DFT results

HSE06 ΔSCF on r²SCAN+rVV10 geometries gives a surface O atom (bonded to H and 2 Ga; level with the adsorbate-free surface's top heavy atom) beside reacted HF (split into F (on Ga) and H (on O)) on bare (010) face of beta-Ga2O3 (adsorbate coverage of 0.73 per nm²) (remark: its lab check passed, but had no case like this; the surface is metastable, as it has a lower form; other products may be lower) a core-level O 1s binding energy (from the vacuum level of the adsorbate-free surface, calibrated to one measured line) of 538.68 eV and a core-level O 1s binding-energy shift (relative to the substrate's own line) of 2.39 eV. r²SCAN ΔSCF on r²SCAN+rVV10 geometries predicts that an O atom (in a molecule with no bond to the surface; bonded to H and C; accepting an H bond from O, donating an H bond to O) of intact adsorbed 2,2,6,6-tetramethyl-3,5-heptanedione (enol) on hydroxylated α-Al2O3(0001) (15.3 bridging OH/nm²) (adsorbate coverage of 0.73 per nm²) (remark: its lab check passed, but had no case like this) has a core-level O 1s binding energy (from the vacuum level of the adsorbate-free surface, calibrated to one measured line) of 538.10 eV, a core-level O 1s binding-energy shift (relative to the substrate's own line) of 3.86 eV, an initial-state part of the O 1s shift (relative to the substrate's own line) of 3.40 eV and a final-state (screening) part of the O 1s shift (relative to the substrate's own line) of 0.46 eV. PBEsol ΔSCF on r²SCAN+rVV10 geometries predicts that an O atom (bonded to C, and to Hf of the surface; O-C 1.19 Å, O-surface Hf 2.32 Å) of intact adsorbed CoCp(CO)2 on bare, unpassivated (-111) surface of the monoclinic polymorph of HfO2 (adsorbate coverage of 0.76 per nm²) (remark: its lab check passed, but had no case like this) has a core-level O 1s binding energy (from the vacuum level of the adsorbate-free surface, calibrated to one measured line) of 538.21 eV and a core-level O 1s binding-energy shift (relative to the substrate's own line) of 2.56 eV. HSE06 ΔSCF on r²SCAN+rVV10 geometries gives a surface O atom (bonded to 2 Si, and to Al of the adsorbate; 0.1 Å above the adsorbate-free surface's top heavy atom) beside intact adsorbed AlCl3 on α-cristobalite SiO2(101) with 4.9 Si-H per nm² (coverage 0.61 per nm²) (remark: its lab check passed, but had no case like this) a core-level O 1s binding energy (from the vacuum level of the adsorbate-free surface, calibrated to one measured line) of 538.95 eV and a core-level O 1s binding-energy shift (relative to the substrate's own line) of 1.32 eV.